First-principles data

When WNbS2Se2 [No. 187] is calculated with PBE+D3(BJ), the cell parameter a is 3.272 Å and the c-axis lattice parameter is 12.39 Å. When a (001) thin film of MnB (thickness ~8 Å, Fe replacing the outermost Mn atoms) is calculated with GGA-PBE, the average nearest-neighbor distance ⟨dNN⟩ is 1.932 Å, the out-of-plane distance between the outermost atoms is 6.941 Å and the nearest-neighbour separation between a substitutional atom and the host film is 2.082 Å.